Relaxed structures from a DFT study of C on Si's site near the interface of nitrided SiO2 on 4H-SiC(11-20)

They can include metastable forms and reference structures, such as a clean host or a free molecule. Learned potentials proposed many of the starting structures, and made any amorphous part.

A periodic cell (C69H4N12O60Si106, charge +2), relaxed in r2SCAN:
251
Lattice="10.6618 0 0 0 10.0772 0 0.2082 1.0451 27.3764" pbc="T T T"
Si 2.635 0.174 0.581
C 2.725 2.134 0.557
Si 0.948 2.881 0.623
Si 8.019 0.404 0.714
Si 9.946 5.392 0.665
Si 6.198 7.821 0.701
C 6.303 9.694 0.698
Si 6.267 2.858 0.77
Si 4.584 5.294 0.763
Si 0.934 7.845 0.761
N 7.851 2.154 0.911
N 0.87 4.644 0.856
N 6.207 4.609 0.902
N 4.625 7.042 0.91
N 10.01 7.139 0.904
N 1.007 9.607 0.855
C 0.042 2.13 2.132
C 8.935 4.671 2.124
C 3.616 9.663 2.128
Si 0.075 0.243 2.163
Si 5.376 0.268 2.19
C 5.348 2.15 2.244
Si 3.58 2.748 2.189
Si 8.909 2.782 2.167
C 3.583 4.645 2.219
Si 1.816 5.28 2.194
Si 7.163 5.293 2.189
C 1.872 7.157 2.222
C 7.201 7.176 2.158
Si 3.645 7.759 2.2
Si 8.979 7.804 2.176
C 8.96 9.704 2.158
Si 2.721 0.222 3.701
Si 8.071 0.252 3.727
C 2.696 2.12 3.726
Si 0.917 2.755 3.715
Si 9.819 5.288 3.717
Si 6.298 7.803 3.732
C 0.938 9.689 3.743
C 6.285 9.694 3.729
C 8.064 2.153 3.752
Si 6.27 2.772 3.756
C 0.935 4.646 3.751
C 6.284 4.663 3.763
Si 4.491 5.281 3.753
C 4.515 7.178 3.768
C 9.828 7.186 3.755
Si 0.958 7.798 3.751
Si 0.061 0.243 5.278
Si 5.394 0.242 5.265
C 0.051 2.135 5.277
C 5.382 2.137 5.291
Si 3.599 2.755 5.269
Si 8.939 2.765 5.284
C 3.605 4.643 5.293
C 8.941 4.653 5.277
Si 1.825 5.278 5.279
Si 7.165 5.289 5.286
C 1.84 7.173 5.293
C 7.174 7.181 5.291
Si 3.621 7.801 5.286
Si 8.95 7.805 5.287
C 3.613 9.689 5.267
C 8.945 9.691 5.279
C 2.716 2.136 6.823
C 8.049 2.139 6.83
Si 0.94 2.76 6.814
Si 6.273 2.767 6.818
C 0.942 4.647 6.828
C 6.276 4.656 6.834
Si 4.497 5.282 6.82
Si 9.832 5.285 6.812
C 4.503 7.176 6.832
C 9.834 7.177 6.832
Si 0.949 7.801 6.821
Si 6.28 7.803 6.826
C 0.947 9.688 6.831
C 6.279 9.689 6.815
Si 2.721 10.321 6.808
Si 8.057 10.323 6.813
Si 5.386 10.323 8.338
C 5.38 2.142 8.356
C 10.716 2.135 8.364
Si 3.603 2.763 8.362
Si 8.941 2.759 8.36
C 3.606 4.649 8.365
C 8.942 4.648 8.362
Si 1.829 5.282 8.357
Si 7.173 5.287 8.357
C 1.833 7.175 8.359
C 7.177 7.179 8.39
Si 3.608 7.805 8.353
Si 8.952 7.802 8.364
C 3.61 9.694 8.361
C 8.948 9.689 8.361
Si 10.723 10.319 8.369
C 2.711 2.139 9.919
C 8.044 2.137 9.91
Si 0.931 2.757 9.903
Si 6.271 2.763 9.881
C 0.941 4.647 9.904
C 6.276 4.663 9.901
Si 4.496 5.284 9.887
Si 9.828 5.274 9.896
C 4.513 7.179 9.885
C 9.827 7.168 9.915
Si 0.967 7.797 9.9
Si 6.264 7.812 9.909
C 0.95 9.684 9.927
C 6.281 9.695 9.878
Si 2.72 10.316 9.906
Si 8.062 10.317 9.892
C 10.708 2.13 11.45
C 5.371 2.171 11.416
C 3.624 4.673 11.438
Si 1.835 5.273 11.436
C 1.893 7.18 11.419
Si 3.697 7.799 11.436
C 8.949 9.685 11.435
Si 5.38 10.338 11.378
Si 8.927 2.738 11.454
Si 3.579 2.769 11.465
C 8.929 4.645 11.451
Si 7.15 5.231 11.45
Si 8.978 7.797 11.461
C 3.616 9.696 11.459
Si 10.735 10.306 11.48
C 7.097 7.226 11.555
C 6.382 7.374 12.874
C 6.296 9.943 12.918
C 8.021 2.126 13.037
Si 0.895 2.718 13.028
Si 6.246 2.735 12.984
C 0.944 4.627 12.989
C 6.266 4.609 13.003
Si 4.51 5.256 12.998
Si 9.856 5.275 12.97
C 4.845 7.196 12.978
C 9.927 7.163 12.969
Si 1.056 7.802 12.977
Si 2.725 10.337 13.024
Si 8.102 10.292 12.992
C 2.677 2.148 13.055
C 0.965 9.68 13.09
N 7.196 7.111 14.018
N 2.183 7.111 14.158
N 10.567 1.995 14.333
N 5.234 2.175 14.295
N 3.51 4.641 14.313
N 8.994 9.566 14.323
Si 1.905 5.406 14.411
Si 8.868 7.82 14.352
Si 5.367 10.496 14.419
Si 3.645 2.887 14.5
C 8.975 4.665 14.535
Si 7.2 5.331 14.451
Si 3.765 7.816 14.467
C 3.701 9.678 14.473
Si 8.988 2.754 14.559
Si 10.6 10.312 14.585
H 3.181 9.963 15.4
O 6.388 10.086 15.579
O 0.874 5.312 15.692
O 9.401 7.099 15.719
H 8.391 2.26 15.815
O 6.446 4.982 15.815
Si 9.914 5.53 15.92
O 4.303 7.309 15.895
O 3.133 2.535 16.009
O 0.427 9.86 16.084
O 4.156 4.684 17.127
Si 6.423 10.014 17.177
Si 5.736 5.054 17.263
Si 3.332 3.327 17.443
O 9.516 5.063 17.402
Si 4.669 7.598 17.453
O 5.157 9.124 17.623
O 7.803 9.344 17.595
O 6.407 1.425 17.739
Si 0.536 9.968 17.733
O 5.855 6.559 17.819
O 0.386 1.451 18.084
O 1.886 3.586 18.078
O 6.421 3.985 18.24
O 1.97 9.451 18.264
O 3.406 7.338 18.412
O 4.224 2.505 18.518
O 10.095 9.135 18.585
Si 5.836 2.555 18.721
Si 0.924 2.658 19.005
Si 9.85 5.018 18.995
Si 8.54 9.274 19.032
O 0.417 6.033 19.303
Si 2.747 8.498 19.334
O 10.29 3.524 19.418
O 7.883 8.015 19.794
O 8.594 5.485 19.905
O 8.276 10.585 19.951
O 3.969 9.264 20.052
O 6.317 2.311 20.22
O 1.788 2.143 20.26
O 1.78 7.894 20.479
Si 0.653 6.775 20.733
Si 8.421 6.858 20.777
Si 7.213 1.19 20.977
O 9.894 7.393 21.224
Si 4.564 9.761 21.469
O 6.149 10.131 21.454
Si 2.344 1.818 21.732
O 3.739 1.026 21.791
O 1.033 5.696 21.883
O 7.456 6.624 22.039
O 8.054 1.949 22.134
O 1.177 0.954 22.462
O 4.296 8.585 22.544
O 2.648 3.15 22.608
O 9.683 4.104 22.636
O 7.002 4.211 22.941
Si 8.327 3.272 23.04
Si 0.183 5.142 23.152
Si 6.834 5.786 23.294
O 5.3 6.3 23.562
Si 4.941 7.877 23.841
O 10.181 6.354 23.966
O 6.394 8.531 24.058
Si 1.024 10.833 24.058
Si 2.318 3.38 24.174
O 1.209 4.534 24.235
O 10.138 10.711 24.436
O 1.909 9.576 24.521
O 8.59 2.788 24.574
O 7.686 5.978 24.672
O 1.656 2.048 24.811
O 8.893 8.254 25.048
O 7.564 10.522 25.035
O 3.604 3.738 25.076
Si 9.097 6.653 25.1
O 4.016 8.215 25.144
Si 8.902 1.332 25.188
Si 7.438 8.93 25.192
Si 2.854 9.165 25.759
Si 4.045 3.995 26.598
O 9.535 6.121 26.575
O 6.918 8.392 26.627
O 3.395 10.485 26.614
O 9.184 1.323 26.782
O 5.596 3.477 26.827
H 0.406 3.614 26.772
O 4.108 5.622 26.841
O 1.895 8.365 26.799
H 5.976 11.083 27.179

A periodic cell (C69H4N12O60Si106, charge +2), relaxed in r2SCAN:
251
Lattice="10.6618 0 0 0 10.0772 0 0.2082 1.0451 27.3764" pbc="T T T"
Si 2.625 0.176 0.579
C 2.712 2.137 0.556
Si 0.935 2.883 0.619
Si 8.01 0.408 0.71
Si 9.934 5.397 0.662
Si 6.188 7.824 0.699
C 6.292 9.698 0.699
Si 6.254 2.862 0.769
Si 4.572 5.297 0.763
Si 0.926 7.849 0.757
N 7.837 2.158 0.913
N 0.858 4.646 0.859
N 6.194 4.613 0.903
N 4.615 7.045 0.912
N 10 7.143 0.903
N 0.997 9.61 0.855
C 0.029 2.133 2.133
C 8.924 4.675 2.124
C 3.606 9.666 2.128
Si 0.066 0.244 2.163
Si 5.367 0.27 2.191
C 5.336 2.153 2.246
Si 3.566 2.75 2.186
Si 8.897 2.785 2.166
C 3.571 4.647 2.22
Si 1.805 5.283 2.192
Si 7.151 5.296 2.189
C 1.861 7.16 2.222
C 7.192 7.179 2.158
Si 3.635 7.761 2.201
Si 8.97 7.808 2.174
C 8.95 9.708 2.157
Si 2.715 0.223 3.705
Si 8.063 0.254 3.728
C 2.686 2.122 3.728
Si 0.904 2.756 3.712
Si 9.806 5.291 3.715
Si 6.291 7.805 3.733
C 0.929 9.69 3.744
C 6.276 9.696 3.73
C 8.054 2.156 3.753
Si 6.256 2.773 3.757
C 0.924 4.647 3.753
C 6.276 4.666 3.764
Si 4.479 5.282 3.754
C 4.507 7.179 3.77
C 9.819 7.188 3.754
Si 0.95 7.8 3.753
Si 0.059 0.243 5.285
Si 5.391 0.243 5.274
C 0.045 2.135 5.281
C 5.375 2.137 5.295
Si 3.586 2.754 5.272
Si 8.926 2.766 5.285
C 3.599 4.643 5.295
C 8.935 4.653 5.278
Si 1.814 5.277 5.282
Si 7.152 5.29 5.289
C 1.834 7.171 5.294
C 7.166 7.18 5.289
Si 3.617 7.801 5.295
Si 8.946 7.806 5.291
C 3.606 9.688 5.269
C 8.937 9.692 5.28
C 2.715 2.133 6.828
C 8.047 2.137 6.835
Si 0.931 2.759 6.82
Si 6.262 2.765 6.826
C 0.94 4.645 6.832
C 6.275 4.652 6.836
Si 4.487 5.279 6.828
Si 9.821 5.282 6.818
C 4.5 7.173 6.837
C 9.83 7.173 6.831
Si 0.949 7.8 6.833
Si 6.28 7.802 6.837
C 0.943 9.685 6.834
C 6.274 9.688 6.818
Si 2.723 10.319 6.822
Si 8.056 10.322 6.825
C 5.384 2.138 8.365
C 10.719 2.13 8.371
Si 3.6 2.759 8.373
Si 8.935 2.757 8.372
C 3.61 4.646 8.369
C 8.944 4.643 8.366
Si 1.825 5.276 8.368
Si 7.161 5.278 8.373
C 1.835 7.17 8.365
C 7.174 7.169 8.384
Si 3.615 7.801 8.379
Si 8.951 7.797 8.378
C 3.61 9.688 8.366
C 8.948 9.682 8.362
Si 0.065 10.316 8.387
Si 5.39 10.323 8.36
C 2.722 2.132 9.927
C 8.052 2.128 9.914
Si 0.936 2.752 9.918
Si 6.27 2.755 9.906
C 0.948 4.64 9.909
C 6.283 4.651 9.914
Si 4.501 5.279 9.905
Si 9.823 5.266 9.913
C 4.514 7.173 9.903
C 9.83 7.161 9.914
Si 0.965 7.791 9.922
Si 6.283 7.805 9.93
C 0.954 9.679 9.933
C 6.286 9.682 9.876
Si 2.735 10.314 9.929
Si 8.065 10.315 9.91
C 5.402 2.108 11.435
C 3.643 4.656 11.447
Si 1.851 5.259 11.446
C 1.889 7.166 11.427
C 8.961 9.679 11.435
Si 5.42 10.27 11.436
C 10.716 2.125 11.456
Si 8.922 2.737 11.473
Si 3.608 2.753 11.478
C 8.927 4.641 11.455
Si 7.141 5.293 11.471
Si 3.691 7.798 11.477
Si 8.957 7.798 11.468
C 3.622 9.685 11.465
Si 10.737 10.306 11.501
C 7.103 7.231 11.552
C 6.358 7.776 12.917
C 6.324 9.474 12.93
C 8.018 2.083 13.034
Si 0.907 2.717 13.034
Si 6.266 2.738 12.986
C 0.953 4.62 12.988
C 6.276 4.621 13.009
Si 4.534 5.299 13.005
Si 9.858 5.276 12.971
C 4.783 7.221 13.002
C 9.918 7.166 12.969
Si 1.042 7.789 12.999
Si 2.734 10.329 13.035
Si 8.066 10.251 13.009
C 2.688 2.136 13.054
C 0.972 9.672 13.092
N 7.226 7.208 14.071
N 5.26 2.072 14.243
N 2.15 7.087 14.18
N 10.576 2.004 14.333
N 3.536 4.616 14.307
N 9.026 9.577 14.328
Si 1.924 5.371 14.42
Si 7.207 5.425 14.416
Si 8.867 7.833 14.396
Si 5.397 10.371 14.371
Si 8.981 2.759 14.542
Si 3.688 2.852 14.484
C 8.976 4.674 14.527
Si 3.725 7.809 14.477
C 3.689 9.664 14.49
Si 10.613 10.327 14.591
H 3.208 9.996 15.42
O 6.415 10.054 15.565
O 0.894 5.252 15.698
O 9.474 7.1 15.728
H 8.396 2.258 15.803
O 6.458 5.04 15.784
Si 9.937 5.515 15.914
O 4.267 7.309 15.912
O 3.186 2.517 16.001
O 0.447 9.871 16.085
O 4.178 4.685 17.116
Si 5.757 5.071 17.232
Si 6.435 10.008 17.163
Si 3.365 3.323 17.428
O 9.533 5.058 17.401
Si 4.67 7.601 17.457
O 5.163 9.13 17.619
O 7.814 9.337 17.593
O 6.433 1.423 17.716
Si 0.547 9.969 17.732
O 5.861 6.567 17.818
O 0.394 1.45 18.092
O 1.916 3.571 18.063
O 6.455 3.989 18.193
O 1.98 9.449 18.263
O 3.426 7.342 18.444
O 4.258 2.512 18.513
O 10.106 9.132 18.582
Si 5.872 2.565 18.69
Si 0.95 2.659 18.997
Si 9.87 5.02 18.99
Si 8.551 9.27 19.026
O 0.43 6.043 19.305
Si 2.754 8.509 19.342
O 10.324 3.533 19.422
O 7.893 8.012 19.79
O 8.613 5.481 19.906
O 8.293 10.579 19.951
O 3.963 9.301 20.057
O 6.357 2.329 20.192
O 1.813 2.142 20.254
O 1.786 7.909 20.491
Si 0.662 6.785 20.735
Si 8.431 6.855 20.771
Si 7.229 1.201 20.962
O 9.9 7.394 21.23
O 6.155 10.155 21.449
Si 4.571 9.783 21.47
Si 2.35 1.827 21.731
O 3.749 1.043 21.824
O 1.042 5.707 21.89
O 7.461 6.624 22.033
O 8.065 1.956 22.129
O 1.178 0.963 22.459
O 4.306 8.597 22.539
O 2.636 3.165 22.606
O 9.683 4.118 22.641
O 7 4.213 22.941
Si 8.329 3.278 23.035
Si 0.185 5.155 23.153
Si 6.834 5.791 23.286
O 5.301 6.307 23.558
Si 4.942 7.884 23.834
O 10.186 6.366 23.971
O 6.394 8.536 24.06
Si 1.022 10.839 24.053
Si 2.309 3.387 24.171
O 1.202 4.542 24.244
O 10.136 10.715 24.439
O 1.902 9.58 24.521
O 8.589 2.794 24.572
O 7.685 5.985 24.666
O 1.653 2.052 24.811
O 7.561 10.527 25.042
O 3.597 3.742 25.075
Si 9.094 6.659 25.097
O 4.014 8.22 25.14
O 8.891 8.26 25.059
Si 8.899 1.338 25.185
Si 7.436 8.935 25.194
Si 2.85 9.167 25.753
Si 4.033 3.999 26.595
O 9.523 6.122 26.576
O 6.909 8.396 26.628
O 3.388 10.487 26.616
O 9.178 1.333 26.783
O 5.583 3.48 26.829
H 0.389 3.618 26.771
O 4.094 5.626 26.844
O 1.892 8.368 26.799
H 5.966 11.084 27.179

A periodic cell (C69H4N12O60Si106, charge +3, net moment 1 μB), relaxed in r2SCAN:
251
Lattice="10.6618 0 0 0 10.0772 0 0.2082 1.0451 27.3764" pbc="T T T"
Si 2.639 0.175 0.567
C 2.726 2.134 0.554
Si 0.946 2.878 0.616
Si 8.023 0.406 0.703
Si 9.942 5.392 0.655
Si 0.938 7.842 0.75
Si 6.2 7.822 0.691
C 6.305 9.696 0.697
Si 6.266 2.86 0.762
Si 4.583 5.296 0.757
N 7.848 2.155 0.915
N 0.866 4.64 0.862
N 6.204 4.611 0.905
N 4.628 7.043 0.915
N 10.014 7.138 0.906
N 1.014 9.604 0.864
C 0.041 2.129 2.135
C 8.937 4.671 2.126
C 3.615 9.662 2.13
Si 0.074 0.243 2.16
Si 5.379 0.27 2.184
C 5.348 2.151 2.245
Si 3.574 2.748 2.182
Si 8.905 2.783 2.166
C 3.584 4.644 2.22
Si 1.813 5.278 2.192
Si 7.161 5.295 2.188
C 1.871 7.156 2.225
C 7.202 7.177 2.159
Si 3.646 7.76 2.195
Si 8.981 7.805 2.171
C 8.96 9.704 2.159
Si 2.724 0.222 3.701
Si 8.072 0.253 3.725
C 2.697 2.119 3.726
Si 0.911 2.754 3.715
Si 9.814 5.288 3.717
Si 6.3 7.803 3.729
C 0.939 9.685 3.749
C 6.282 9.693 3.731
C 8.064 2.153 3.754
Si 6.263 2.773 3.758
C 0.935 4.643 3.755
C 6.287 4.663 3.765
Si 4.486 5.279 3.754
C 4.514 7.176 3.772
C 9.827 7.184 3.757
Si 0.958 7.796 3.751
Si 0.061 0.242 5.283
Si 5.396 0.242 5.271
C 0.051 2.132 5.281
C 5.382 2.135 5.295
Si 3.592 2.754 5.274
Si 8.931 2.766 5.29
C 3.607 4.641 5.296
C 8.942 4.652 5.28
Si 1.82 5.274 5.287
Si 7.158 5.289 5.293
C 1.838 7.169 5.299
C 7.17 7.178 5.293
Si 3.621 7.801 5.291
Si 8.949 7.805 5.289
C 3.611 9.687 5.271
C 8.941 9.69 5.283
C 2.716 2.132 6.827
C 8.049 2.137 6.835
Si 0.934 2.759 6.825
Si 6.266 2.766 6.83
C 0.942 4.644 6.833
C 6.277 4.651 6.837
Si 4.49 5.278 6.832
Si 9.824 5.282 6.824
C 4.5 7.172 6.84
C 9.831 7.172 6.835
Si 0.947 7.8 6.831
Si 6.279 7.803 6.834
C 0.945 9.684 6.836
C 6.275 9.687 6.82
Si 2.723 10.319 6.819
Si 8.056 10.323 6.823
C 5.381 2.138 8.364
C 10.716 2.131 8.371
Si 3.6 2.761 8.376
Si 8.934 2.759 8.376
C 3.607 4.647 8.369
C 8.942 4.644 8.368
Si 1.824 5.277 8.373
Si 7.161 5.278 8.377
C 1.831 7.17 8.37
C 7.171 7.169 8.387
Si 3.61 7.803 8.376
Si 8.945 7.8 8.375
C 3.607 9.689 8.368
C 8.945 9.684 8.364
Si 5.386 10.324 8.356
Si 10.723 10.318 8.384
C 2.716 2.134 9.926
C 8.046 2.131 9.915
Si 0.931 2.755 9.922
Si 6.266 2.757 9.908
C 0.941 4.642 9.91
C 6.277 4.652 9.914
Si 4.496 5.281 9.906
Si 9.818 5.268 9.917
C 4.507 7.175 9.904
C 9.823 7.163 9.915
Si 0.955 7.797 9.92
Si 6.273 7.809 9.925
C 0.948 9.683 9.935
C 6.28 9.685 9.877
Si 2.728 10.316 9.925
Si 8.058 10.318 9.906
C 5.392 2.11 11.434
C 3.632 4.659 11.446
Si 1.84 5.262 11.448
C 1.877 7.168 11.429
C 8.952 9.684 11.435
Si 5.411 10.272 11.432
C 10.707 2.13 11.457
Si 8.913 2.739 11.477
Si 3.599 2.756 11.482
C 8.919 4.643 11.457
Si 7.133 5.294 11.472
C 7.095 7.232 11.55
Si 3.682 7.803 11.475
Si 8.946 7.805 11.465
C 3.613 9.689 11.467
Si 10.729 10.311 11.499
C 6.347 7.788 12.919
C 6.315 9.477 12.928
C 8.008 2.087 13.037
Si 0.895 2.722 13.04
Si 6.254 2.741 12.989
C 0.944 4.624 12.99
C 6.265 4.624 13.007
Si 4.522 5.304 13.006
Si 9.844 5.278 12.976
C 4.772 7.225 13.001
C 9.904 7.169 12.966
Si 1.032 7.8 13.004
Si 2.726 10.334 13.036
Si 8.058 10.258 13.006
C 2.678 2.14 13.054
C 0.96 9.679 13.094
N 7.219 7.216 14.059
N 5.247 2.075 14.243
N 2.141 7.093 14.178
N 10.563 2.011 14.335
N 3.52 4.62 14.305
N 9.02 9.585 14.326
Si 1.909 5.378 14.426
Si 7.196 5.42 14.418
Si 8.86 7.848 14.408
Si 5.391 10.374 14.376
Si 3.677 2.854 14.496
C 8.965 4.681 14.53
Si 3.715 7.815 14.483
C 3.68 9.669 14.491
Si 8.968 2.764 14.551
Si 10.61 10.337 14.6
H 3.203 10 15.425
O 6.416 10.053 15.56
O 0.879 5.262 15.699
O 9.462 7.107 15.73
H 8.382 2.265 15.811
O 6.442 5.056 15.782
Si 9.923 5.52 15.925
O 4.268 7.308 15.906
O 3.174 2.52 16.006
O 0.445 9.873 16.085
O 4.17 4.686 17.108
Si 5.747 5.075 17.239
Si 6.43 10.01 17.165
Si 3.357 3.327 17.439
O 9.517 5.06 17.405
Si 4.661 7.605 17.458
O 5.151 9.135 17.605
O 7.806 9.335 17.592
O 6.423 1.429 17.704
Si 0.544 9.973 17.739
O 5.852 6.572 17.819
O 0.385 1.454 18.084
O 1.906 3.575 18.064
O 6.451 3.991 18.187
O 1.978 9.459 18.267
O 3.409 7.344 18.43
O 4.255 2.518 18.517
O 10.101 9.129 18.575
Si 5.87 2.566 18.691
Si 0.939 2.66 18.998
Si 9.86 5.02 18.998
Si 8.548 9.269 19.027
O 0.422 6.043 19.304
Si 2.749 8.509 19.343
O 10.312 3.531 19.421
O 7.89 8.011 19.791
O 8.602 5.48 19.911
O 8.294 10.581 19.945
O 3.971 9.284 20.053
O 1.806 2.139 20.25
O 6.361 2.329 20.188
O 1.781 7.908 20.488
Si 0.658 6.783 20.735
Si 8.428 6.856 20.775
Si 7.231 1.199 20.961
O 9.898 7.391 21.232
O 6.158 10.151 21.444
Si 4.575 9.777 21.465
Si 2.352 1.822 21.723
O 3.75 1.037 21.808
O 1.044 5.702 21.886
O 7.461 6.625 22.039
O 8.067 1.951 22.13
O 1.183 0.958 22.456
O 4.309 8.598 22.541
O 2.642 3.158 22.6
O 9.688 4.112 22.639
O 7.005 4.209 22.945
Si 8.333 3.274 23.033
Si 0.191 5.147 23.148
Si 6.837 5.785 23.287
O 5.305 6.303 23.563
Si 4.951 7.881 23.829
O 10.194 6.358 23.972
Si 1.03 10.834 24.048
O 6.403 8.536 24.058
Si 2.315 3.38 24.163
O 1.208 4.534 24.242
O 10.146 10.707 24.441
O 1.907 9.573 24.522
O 8.596 2.79 24.572
O 7.688 5.981 24.671
O 1.665 2.045 24.81
O 3.603 3.738 25.07
Si 9.099 6.653 25.091
O 4.029 8.216 25.143
O 8.902 8.255 25.062
O 7.571 10.523 25.057
Si 8.91 1.335 25.181
Si 7.446 8.93 25.188
Si 2.862 9.161 25.744
Si 4.045 3.998 26.583
O 9.529 6.117 26.576
O 6.92 8.388 26.627
O 3.4 10.481 26.615
O 9.197 1.333 26.784
O 5.594 3.477 26.827
H 0.399 3.609 26.769
O 4.103 5.623 26.844
O 1.909 8.362 26.801
H 5.985 11.08 27.171
